Relaxed structures from a DFT study of these cases:
- an N vacancy with added 2 H near the interface of Si3N4 on Si(001)
- an N vacancy near the interface of Si3N4 on Si(001)

They can include metastable forms and reference structures, such as a clean host or a free molecule. Learned potentials proposed many of the starting structures, and made any amorphous part.

A periodic cell (H20N71Si163, charge +2, net moment 1 μB), relaxed in r2SCAN:
254
Lattice="11.5491 0 0 0 11.5491 0 0.5542 0.4135 28.1478" pbc="T T T"
N 6.84 3.52 0.027
N 11.374 5.047 0.078
Si 6.579 8.927 0.095
N 6.576 10.609 0.179
H 0.087 6.005 0.28
N 4.019 3.957 0.484
N 4.153 0.159 0.617
Si 9.727 0.443 0.837
Si 9.912 4.553 0.987
Si 9.725 8.444 0.99
Si 2.459 3.478 1.172
Si 5.629 3.791 1.227
Si 2.809 7.724 1.341
Si 2.538 11.503 1.282
Si 5.647 11.387 1.462
Si 5.204 7.814 1.571
Si 9.974 2.367 2.231
Si 2.112 5.668 2.361
Si 9.762 6.377 2.391
Si 5.881 5.792 2.528
Si 9.631 10.186 2.498
Si 5.987 1.909 2.588
Si 2.153 9.622 2.605
Si 2.267 1.809 2.72
Si 5.717 9.651 2.966
Si 8.035 2.158 3.729
Si 0.175 6.051 3.716
Si 0.201 2.148 3.803
Si 7.868 6.043 3.786
Si 0.092 9.873 3.788
Si 3.958 5.763 3.899
Si 7.828 9.836 3.972
Si 4.145 1.928 4.068
Si 3.833 9.722 4.242
Si 0.181 4.106 5.122
Si 7.928 4.072 5.124
Si 0.161 0.221 5.201
Si 7.892 0.267 5.229
Si 0.159 7.919 5.156
Si 4.043 3.922 5.313
Si 3.944 7.687 5.332
Si 7.852 7.877 5.256
Si 4.003 0.118 5.501
Si 9.825 4.056 6.523
Si 9.806 0.178 6.604
Si 2.06 4.029 6.571
Si 6.019 4.029 6.565
Si 2.016 7.84 6.62
Si 5.927 7.833 6.606
Si 9.806 7.853 6.565
Si 2.01 0.201 6.69
Si 6.012 0.184 6.686
Si 9.81 2.148 7.917
Si 9.811 5.945 7.942
Si 5.976 2.144 7.98
Si 2.037 2.15 7.986
Si 2.051 5.929 7.964
Si 5.967 5.928 7.962
Si 2.067 9.766 7.97
Si 5.97 9.754 7.972
Si 9.804 9.768 7.951
Si 7.909 2.149 9.313
Si 11.685 2.149 9.345
Si 4.007 2.154 9.29
Si 7.886 5.949 9.312
Si 11.71 5.931 9.338
Si 4.007 5.958 9.283
Si 7.882 9.74 9.334
Si 11.718 9.748 9.342
Si 4.017 9.776 9.299
Si 4.016 0.185 10.588
Si 7.892 0.182 10.595
Si 11.719 0.174 10.617
Si 3.997 4.071 10.671
Si 7.883 4.066 10.707
Si 11.715 4.058 10.733
Si 7.873 7.822 10.732
Si 11.73 7.825 10.733
Si 4.014 7.85 10.689
Si 2.104 0.205 11.948
Si 5.95 0.222 11.91
Si 5.916 4.09 12.025
Si 9.802 11.667 11.952
Si 2.11 4.082 12.082
Si 9.8 4.073 12.08
Si 2.118 7.84 12.109
Si 5.916 7.839 12.086
Si 9.803 7.796 12.089
Si 9.815 2.055 13.243
Si 2.143 2.107 13.338
Si 5.884 2.131 13.29
Si 9.801 9.762 13.346
Si 2.074 9.86 13.324
Si 5.978 9.876 13.271
Si 5.887 5.92 13.534
Si 2.133 5.935 13.577
Si 9.824 5.932 13.562
Si 7.86 2.02 14.495
Si 11.727 2.024 14.579
Si 4.048 10.021 14.564
Si 7.867 9.735 14.666
Si 11.71 9.773 14.709
Si 4.03 2.204 14.765
Si 7.834 5.889 14.866
Si 11.768 5.933 14.975
Si 4.022 5.949 15.07
Si 7.857 11.725 15.898
Si 7.944 3.785 15.984
Si 4.119 8.216 15.962
Si 11.647 11.726 16.003
Si 3.978 0.299 16.104
Si 11.715 3.794 16.077
Si 7.784 7.87 16.143
Si 11.848 7.976 16.245
Si 3.952 3.845 16.515
H 9.623 9.79 17.155
Si 9.694 0.677 17.275
Si 9.805 3.165 17.283
Si 9.753 8.297 17.307
Si 5.992 11.637 17.306
Si 5.907 8.499 17.445
Si 2.367 8.664 17.393
Si 1.982 11.779 17.401
Si 6.188 3.462 17.471
Si 1.788 3.309 17.717
N 6.068 10.113 18.154
N 2.131 10.242 18.262
N 6.418 1.537 18.44
H 7.446 1.475 18.355
N 1.63 1.637 18.499
N 2.787 7.418 18.552
N 5.664 7.37 18.741
N 6.704 4.457 18.83
H 6.841 10.099 18.833
N 9.802 4.013 18.879
N 1.317 4.52 18.931
H 6.438 6.732 18.895
H 11.596 7.203 18.928
N 4.005 5.052 19.378
Si 4.2 6.797 19.39
Si 9.94 11.142 19.388
N 11.156 9.887 19.454
Si 8.227 4.169 19.646
Si 1.377 7.34 19.551
Si 9.839 8.707 19.611
Si 11.325 4.255 19.764
Si 1.27 10.134 19.787
Si 0.744 1.362 20.04
Si 5.37 4.171 20.023
N 8.759 10.075 20.096
N 10.653 0.85 20.248
Si 6.237 1.915 20.248
Si 2.463 4.889 20.222
H 10.038 1.624 20.476
N 7.701 2.748 20.601
N 1.694 8.734 20.564
N 0.489 2.917 20.661
N 1.763 6.32 20.82
N 1.611 11.543 20.809
H 6.192 8.845 20.914
H 4.033 10.227 20.859
N 9.317 7.785 20.999
N 8.386 5.116 21.089
H 3.115 1.773 21.208
N 4.195 7.091 21.178
N 10.947 5.067 21.279
N 5.901 0.718 21.497
H 6.573 5.481 21.533
Si 2.627 7.691 21.538
N 5.744 4.887 21.567
Si 8.383 9.253 21.602
N 3.099 4.304 21.743
Si 9.614 6.186 21.704
N 6.647 9.322 21.693
N 4.019 10.402 21.865
Si 11.217 3.48 22.042
Si 8.27 3.646 21.991
N 3.194 1.614 22.221
Si 4.33 5.615 22.168
Si 2.638 11.376 22.231
N 9.734 2.772 22.34
Si 5.712 10.628 22.301
Si 5.019 1.929 22.387
H 11.611 8.744 22.477
H 11.04 11.552 22.821
Si 2.46 3.182 22.86
N 11.323 7.954 23.045
N 2.439 8.077 23.114
N 0.798 3.031 23.218
N 8.988 9.552 23.236
N 9.296 6.427 23.432
N 7.969 3.829 23.698
Si 9.838 8.091 23.843
N 2.137 10.851 23.821
N 10.91 11.523 23.832
N 8.214 0.943 23.886
Si 9.078 2.425 23.891
N 4.249 5.878 23.872
Si 1.127 7.417 23.925
N 5.405 1.937 24.023
N 6.077 10.814 24.008
N 1.39 5.766 24.061
H 4.492 7.939 24.166
Si 9.245 11.082 24.21
Si 2.698 9.222 24.343
N 3.098 3.492 24.377
H 0.63 5.263 24.519
Si 8.387 5.343 24.492
Si 6.622 0.827 24.564
N 4.337 8.804 24.673
Si 2.848 5.193 24.751
Si 0.811 11.542 24.805
Si 11.967 2.736 24.857
N 7.033 6.304 24.887
N 10.261 2.532 25.047
Si 5.494 5.635 25.031
Si 4.445 2.789 25.196
N 1.421 8.42 25.323
Si 5.582 9.747 25.302
N 1.297 1.492 25.551
N 10.114 8.401 25.559
N 5.224 4.151 25.832
N 11.938 4.092 25.894
N 8.819 10.832 25.88
N 9.099 4.888 26.013
Si 10.293 3.733 26.248
N 11.923 10.698 26.166
N 6.585 0.969 26.275
N 6.99 8.839 26.281
Si 11.681 9.023 26.28
N 3.908 1.728 26.412
Si 8.827 9.214 26.372
N 2.806 5.335 26.48
Si 6.76 7.082 26.451
N 4.726 10.565 26.504
N 5.174 6.54 26.556
Si 2.278 1.717 27.004
H 4.055 9.995 27.006
Si 5.022 0.597 27.059
Si 4.429 5.095 27.102
Si 8.021 11.912 27.102
Si 1.397 4.585 27.166
H 10.244 3.233 27.617
Si 8.567 5.073 27.694
N 7.773 6.573 27.692
N 9.056 1.322 27.932
Si 11.998 11.056 27.857
N 2.027 3.198 27.958
N 11.61 9.227 28.039
N 2.025 11.877 28.034
H 7.74 2.968 28.136
H 8.368 7.295 28.088
H 2.99 8.327 28.055
N 8.854 8.975 28.074

A periodic cell (H20N71Si163, charge +2, net moment 1 μB), relaxed in r2SCAN:
254
Lattice="11.5491 0 0 0 11.5491 0 0.5542 0.4135 28.1478" pbc="T T T"
N 6.832 3.528 0.022
N 11.372 5.049 0.066
Si 6.581 8.935 0.103
N 6.574 10.618 0.174
H 0.095 6 0.284
N 4.016 3.954 0.48
N 4.152 0.168 0.611
Si 9.725 0.445 0.836
Si 9.914 4.554 0.989
Si 9.725 8.446 0.994
Si 2.455 3.481 1.171
Si 5.627 3.795 1.23
Si 2.808 7.728 1.34
Si 2.537 11.508 1.279
Si 5.646 11.396 1.461
Si 5.203 7.818 1.573
Si 9.973 2.367 2.234
Si 2.111 5.673 2.362
Si 9.762 6.378 2.392
Si 5.879 5.796 2.53
Si 9.63 10.189 2.499
Si 5.985 1.914 2.592
Si 2.152 9.627 2.604
Si 2.263 1.811 2.719
Si 5.716 9.657 2.965
Si 8.033 2.159 3.732
Si 0.174 6.051 3.719
Si 0.199 2.148 3.806
Si 7.867 6.042 3.788
Si 0.091 9.876 3.79
Si 3.957 5.764 3.901
Si 7.826 9.838 3.973
Si 4.141 1.929 4.07
Si 3.832 9.724 4.242
Si 0.179 4.106 5.126
Si 7.926 4.072 5.128
Si 0.16 0.221 5.207
Si 7.89 0.267 5.234
Si 0.158 7.92 5.158
Si 4.041 3.923 5.316
Si 3.942 7.689 5.333
Si 7.851 7.877 5.257
Si 4 0.118 5.504
Si 9.823 4.055 6.527
Si 9.804 0.177 6.609
Si 2.058 4.029 6.575
Si 6.017 4.028 6.569
Si 2.014 7.839 6.623
Si 5.926 7.831 6.607
Si 9.804 7.852 6.567
Si 2.008 0.199 6.696
Si 6.009 0.183 6.69
Si 9.808 2.147 7.923
Si 9.808 5.943 7.945
Si 2.034 2.15 7.992
Si 5.974 2.143 7.985
Si 2.049 5.928 7.969
Si 5.965 5.927 7.966
Si 2.064 9.762 7.976
Si 5.968 9.751 7.975
Si 9.801 9.765 7.955
Si 7.906 2.146 9.32
Si 4.005 2.151 9.296
Si 7.884 5.945 9.318
Si 11.706 5.93 9.342
Si 4.006 5.955 9.288
Si 7.88 9.735 9.339
Si 11.714 9.742 9.348
Si 4.016 9.771 9.303
Si 11.682 2.148 9.351
Si 4.014 0.181 10.591
Si 7.889 0.177 10.6
Si 11.716 0.17 10.618
Si 3.996 4.068 10.678
Si 7.88 4.063 10.715
Si 11.712 4.059 10.741
Si 4.012 7.846 10.695
Si 7.87 7.818 10.739
Si 11.721 7.819 10.743
Si 2.101 0.2 11.95
Si 5.947 0.218 11.915
Si 5.912 4.084 12.036
Si 9.801 11.661 11.954
Si 2.109 4.079 12.089
Si 9.796 4.07 12.089
Si 2.114 7.832 12.111
Si 5.915 7.832 12.094
Si 9.794 7.788 12.106
Si 9.815 2.047 13.244
Si 2.144 2.101 13.339
Si 5.884 2.124 13.298
Si 2.069 9.852 13.322
Si 5.975 9.87 13.275
Si 9.794 9.761 13.357
Si 5.883 5.915 13.546
Si 2.137 5.934 13.586
Si 9.805 5.922 13.584
Si 7.865 2.01 14.496
Si 11.728 2.009 14.579
Si 4.039 10.02 14.561
Si 7.859 9.751 14.679
Si 11.71 9.77 14.713
Si 4.025 2.189 14.769
Si 7.814 5.863 14.902
Si 11.766 5.923 14.976
Si 4.024 5.939 15.088
Si 7.84 11.737 15.925
Si 7.902 3.746 16.017
Si 4.126 8.224 15.968
Si 11.646 11.718 16.016
Si 4.004 0.28 16.108
Si 11.71 3.782 16.073
Si 7.773 7.876 16.142
Si 11.845 7.966 16.245
Si 3.995 3.828 16.519
H 9.628 9.783 17.16
Si 9.686 0.678 17.27
Si 9.799 3.146 17.27
Si 9.747 8.288 17.302
Si 2.362 8.666 17.389
Si 6.003 11.725 17.376
Si 1.997 11.774 17.392
Si 6.185 3.268 17.539
Si 5.916 8.562 17.451
Si 1.807 3.296 17.687
N 6.073 10.164 18.189
N 2.134 10.237 18.268
N 6.202 1.615 18.432
N 1.64 1.633 18.499
N 2.784 7.431 18.573
N 5.686 7.408 18.743
N 6.737 4.444 18.805
H 6.429 6.718 18.809
N 9.819 3.991 18.879
N 1.327 4.52 18.913
H 6.857 10.134 18.854
H 11.593 7.163 18.954
N 4.042 5.098 19.402
Si 4.22 6.846 19.377
N 11.149 9.885 19.445
Si 9.931 11.145 19.369
Si 8.244 4.144 19.635
Si 1.372 7.334 19.567
Si 9.833 8.706 19.603
Si 11.335 4.246 19.752
Si 1.256 10.133 19.777
Si 0.742 1.356 20.025
Si 5.448 4.233 19.997
Si 2.477 4.926 20.147
N 8.761 10.073 20.096
N 10.652 0.847 20.243
Si 6.261 1.888 20.157
H 10.034 1.631 20.417
N 7.692 2.744 20.612
N 1.656 8.731 20.579
N 0.5 2.913 20.661
N 1.8 6.312 20.843
H 4.04 10.276 20.835
N 1.603 11.534 20.81
H 6.22 8.887 20.869
N 9.323 7.784 21.001
N 8.397 5.103 21.084
H 3.07 1.72 21.215
N 4.207 7.181 21.175
N 10.958 5.066 21.27
H 3.913 3.61 21.436
N 5.904 0.723 21.464
N 5.773 4.975 21.549
Si 2.62 7.725 21.543
H 6.665 5.481 21.551
Si 8.39 9.254 21.597
N 3.126 4.246 21.697
Si 9.617 6.183 21.695
N 6.651 9.324 21.685
N 4.018 10.402 21.85
Si 11.207 3.477 22.027
Si 8.274 3.634 21.988
N 3.172 1.596 22.232
Si 4.437 5.787 22.177
Si 2.625 11.352 22.229
N 9.736 2.769 22.349
Si 5.716 10.634 22.282
Si 5.038 1.919 22.359
H 11.614 8.728 22.469
H 11.038 11.562 22.816
Si 2.417 3.115 22.904
N 11.329 7.948 23.05
N 2.447 8.073 23.127
N 0.771 3.037 23.23
N 8.991 9.549 23.236
N 9.302 6.422 23.428
N 7.965 3.829 23.696
Si 9.839 8.088 23.842
N 2.135 10.835 23.824
N 10.912 11.528 23.828
N 8.215 0.938 23.878
Si 9.07 2.423 23.895
N 4.271 5.898 23.872
Si 1.13 7.408 23.928
N 5.414 1.931 24.003
N 1.417 5.751 24.025
N 6.074 10.81 23.996
H 4.49 7.933 24.194
Si 9.247 11.079 24.207
N 3.12 3.498 24.359
Si 2.696 9.215 24.361
H 0.658 5.235 24.473
Si 8.394 5.342 24.491
Si 6.625 0.819 24.554
Si 2.865 5.195 24.743
N 4.336 8.804 24.688
Si 0.81 11.535 24.801
Si 11.938 2.725 24.871
N 7.044 6.311 24.887
Si 5.514 5.633 25.041
N 10.242 2.526 25.065
Si 4.463 2.779 25.183
N 1.419 8.401 25.333
Si 5.587 9.751 25.3
N 1.302 1.491 25.537
N 10.112 8.399 25.559
N 5.224 4.149 25.821
N 11.933 4.096 25.883
N 8.821 10.834 25.876
N 9.097 4.892 26.017
N 11.929 10.692 26.162
N 6.586 0.972 26.265
Si 10.288 3.739 26.258
N 6.991 8.843 26.276
Si 11.678 9.016 26.284
N 3.911 1.727 26.396
Si 8.827 9.217 26.373
N 2.809 5.335 26.466
Si 6.767 7.091 26.455
N 4.728 10.569 26.5
N 5.184 6.533 26.557
Si 2.282 1.718 26.998
H 4.069 9.995 27.011
Si 5.026 0.599 27.056
Si 4.43 5.091 27.101
Si 8.024 11.917 27.098
Si 1.396 4.587 27.157
H 10.261 3.24 27.627
Si 8.565 5.079 27.7
N 7.779 6.582 27.694
N 9.059 1.328 27.924
N 2.03 3.2 27.944
Si 11.998 11.056 27.855
N 11.609 9.228 28.04
N 2.027 11.88 28.026
H 7.733 2.976 28.13
H 8.372 7.302 28.095
H 2.993 8.331 28.052
N 8.854 8.983 28.075

A periodic cell (H20N71Si163, charge +1), relaxed in r2SCAN:
254
Lattice="11.5491 0 0 0 11.5491 0 0.5542 0.4135 28.1478" pbc="T T T"
N 6.856 3.529 0.032
N 11.401 5.019 0.082
Si 6.581 8.952 0.073
N 6.569 10.641 0.136
H 0.112 5.98 0.272
N 4.039 3.937 0.468
N 4.164 0.23 0.583
Si 9.732 0.456 0.808
Si 9.936 4.544 0.995
Si 9.739 8.466 0.975
Si 2.48 3.464 1.152
Si 5.64 3.8 1.225
Si 2.553 11.523 1.247
Si 2.815 7.728 1.328
Si 5.652 11.419 1.429
Si 5.212 7.832 1.555
Si 9.974 2.363 2.232
Si 2.125 5.668 2.348
Si 9.775 6.386 2.378
Si 5.885 5.808 2.519
Si 9.638 10.203 2.486
Si 5.992 1.921 2.59
Si 2.164 9.639 2.579
Si 2.265 1.809 2.711
Si 5.716 9.678 2.939
Si 8.036 2.163 3.734
Si 0.185 6.055 3.708
Si 0.202 2.146 3.802
Si 7.875 6.051 3.776
Si 0.101 9.884 3.774
Si 3.962 5.772 3.894
Si 7.827 9.849 3.955
Si 4.141 1.93 4.063
Si 3.836 9.734 4.226
Si 0.177 4.109 5.118
Si 7.925 4.08 5.122
Si 0.161 7.927 5.148
Si 0.16 0.222 5.204
Si 7.888 0.269 5.231
Si 7.847 7.887 5.245
Si 4.038 3.927 5.307
Si 3.94 7.7 5.324
Si 3.996 0.121 5.5
Si 9.82 4.059 6.522
Si 9.8 0.178 6.606
Si 2.054 4.03 6.57
Si 6.012 4.03 6.563
Si 2.011 7.847 6.62
Si 5.922 7.838 6.602
Si 9.801 7.859 6.558
Si 2.005 0.2 6.697
Si 6.004 0.184 6.688
Si 9.798 2.15 7.92
Si 9.799 5.949 7.939
Si 5.964 2.145 7.982
Si 2.025 2.152 7.991
Si 2.041 5.931 7.963
Si 5.955 5.93 7.96
Si 2.052 9.767 7.983
Si 5.957 9.754 7.979
Si 9.791 9.767 7.956
Si 7.894 2.148 9.319
Si 3.994 2.152 9.297
Si 7.872 5.946 9.313
Si 11.695 5.931 9.339
Si 3.995 5.954 9.286
Si 7.868 9.737 9.343
Si 4.003 9.773 9.312
Si 11.67 2.149 9.351
Si 11.698 9.746 9.358
Si 3.996 0.185 10.601
Si 7.871 0.181 10.606
Si 11.691 0.177 10.632
Si 3.98 4.068 10.681
Si 7.861 4.064 10.715
Si 11.693 4.059 10.742
Si 3.996 7.841 10.7
Si 7.853 7.815 10.74
Si 11.707 7.815 10.746
Si 5.93 0.22 11.926
Si 2.079 0.204 11.96
Si 5.895 4.083 12.042
Si 9.773 11.673 11.974
Si 2.088 4.077 12.091
Si 9.774 4.069 12.093
Si 2.097 7.824 12.119
Si 5.898 7.824 12.099
Si 9.776 7.779 12.105
Si 5.857 2.127 13.314
Si 9.769 2.062 13.276
Si 2.052 9.849 13.324
Si 5.959 9.864 13.277
Si 2.109 2.106 13.353
Si 9.779 9.752 13.351
Si 2.109 5.922 13.598
Si 5.859 5.908 13.558
Si 9.777 5.916 13.592
Si 7.817 2.03 14.548
Si 11.69 2.023 14.598
Si 4.024 10.01 14.565
Si 7.848 9.729 14.673
Si 11.69 9.766 14.71
Si 3.992 2.196 14.78
Si 7.788 5.849 14.919
Si 11.731 5.917 14.988
Si 3.995 5.92 15.102
Si 7.834 11.708 15.914
Si 4.091 8.205 15.963
Si 11.621 11.714 16.009
Si 3.971 0.279 16.104
Si 7.81 3.761 16.1
Si 11.653 3.786 16.11
Si 7.757 7.863 16.151
Si 11.819 7.967 16.245
Si 3.947 3.808 16.559
H 9.588 9.772 17.174
Si 9.666 0.64 17.288
Si 9.728 3.127 17.299
Si 9.73 8.28 17.32
Si 5.985 11.689 17.335
Si 5.877 8.508 17.449
Si 2.339 8.655 17.396
Si 1.965 11.769 17.39
Si 6.104 3.238 17.661
Si 1.76 3.305 17.718
N 6.037 10.123 18.161
N 2.09 10.229 18.255
N 6.254 1.577 18.425
N 1.605 1.631 18.473
N 2.76 7.389 18.545
N 5.631 7.336 18.719
H 6.391 6.672 18.831
H 6.815 10.075 18.832
N 9.724 3.962 18.925
N 1.282 4.526 18.938
H 11.56 7.183 18.92
N 6.564 4.301 19.02
N 3.973 5.02 19.447
Si 4.17 6.77 19.387
Si 9.803 11.171 19.427
Si 1.343 7.323 19.538
N 11.099 9.913 19.474
Si 9.857 8.682 19.627
Si 8.164 4.173 19.69
Si 7.342 1.088 19.759
Si 11.292 4.228 19.763
Si 1.217 10.143 19.786
Si 0.764 1.342 20.029
N 8.73 9.965 20.119
N 10.652 0.843 20.243
Si 5.253 4.157 20.275
Si 2.416 4.883 20.263
H 10.094 1.637 20.52
N 1.644 8.728 20.536
N 0.483 2.902 20.641
N 7.639 2.704 20.729
N 1.722 6.327 20.83
H 4.058 10.223 20.83
N 1.603 11.536 20.798
H 6.6 2.838 20.851
N 9.335 7.729 21.015
H 6.135 8.697 21.034
N 8.381 5.093 21.128
N 4.158 7.13 21.166
N 10.945 5.039 21.29
Si 2.583 7.714 21.514
N 6.14 0.595 21.594
H 6.506 5.684 21.567
Si 8.362 9.164 21.611
N 5.754 5.014 21.703
Si 9.639 6.163 21.726
N 3.098 4.358 21.791
N 6.625 9.198 21.776
N 4.048 10.452 21.824
Si 11.264 3.457 22.041
H 7.012 0.855 22.081
Si 4.988 1.92 22.11
Si 8.347 3.668 22.065
N 3.269 1.612 22.242
Si 4.283 5.7 22.221
Si 2.697 11.5 22.18
N 9.773 2.748 22.345
Si 5.7 10.526 22.36
H 11.602 8.747 22.468
Si 2.535 3.094 22.817
H 11.045 11.526 22.792
N 11.328 7.963 23.049
N 2.439 8.098 23.096
N 0.847 2.997 23.197
N 8.979 9.522 23.239
N 9.326 6.407 23.457
N 8.035 3.815 23.745
N 8.222 0.928 23.835
N 5.486 2.051 23.813
N 2.145 10.872 23.773
N 10.909 11.513 23.803
Si 9.126 2.392 23.904
N 4.226 5.95 23.921
Si 1.139 7.439 23.925
Si 9.848 8.081 23.851
N 6.066 10.822 24.041
N 1.383 5.79 24.073
Si 9.25 11.057 24.183
H 4.448 7.914 24.255
Si 2.696 9.268 24.3
N 3.107 3.518 24.354
Si 6.597 0.879 24.492
H 0.611 5.287 24.502
Si 8.42 5.338 24.528
Si 2.838 5.195 24.747
N 4.33 8.834 24.669
Si 12.013 2.738 24.834
Si 0.829 11.541 24.761
N 7.059 6.299 24.902
Si 5.505 5.65 25.027
N 10.302 2.509 25.056
Si 4.489 2.801 25.073
N 1.434 8.451 25.31
Si 5.58 9.751 25.326
N 1.322 1.484 25.523
N 10.123 8.405 25.564
N 5.249 4.146 25.793
N 11.969 4.086 25.88
N 8.818 10.838 25.855
N 9.139 4.876 26.041
N 11.921 10.719 26.138
N 6.594 1.015 26.214
N 3.947 1.726 26.304
Si 10.334 3.713 26.256
N 6.997 8.836 26.29
Si 11.693 9.043 26.264
Si 8.836 9.224 26.366
N 2.823 5.333 26.48
Si 6.782 7.074 26.466
N 4.759 10.575 26.539
N 5.2 6.526 26.574
Si 2.326 1.714 26.94
Si 5.047 0.631 27.02
H 4.054 10.037 27.027
Si 4.449 5.066 27.079
Si 8.023 11.936 27.054
Si 1.426 4.57 27.156
H 10.317 3.235 27.634
Si 8.596 5.073 27.71
N 7.812 6.579 27.7
Si 12.018 11.082 27.824
N 9.063 1.333 27.897
N 2.07 3.178 27.929
H 2.994 8.326 28.043
N 11.622 9.254 28.025
N 2.059 11.883 27.99
H 7.749 2.975 28.13
H 8.397 7.308 28.095
N 8.86 9.004 28.07
